Calculated properties

grain-boundary Mn in bcc Mo, S3 (111)[1$\bar{1}$0] symmetric tilt boundary, one solute atom per 0.69 nm²
functional: r2SCAN
remark: only its sign was checked against measurements
change in Griffith work of interfacial separation per solute atom (Rice-Wang, negative if embrittling), solute at the energetically preferred site on either fracture surface: -0.27 eV
change in work of separation per unit area (solute at its most stable site on either fracture surface): -0.06 J/m^2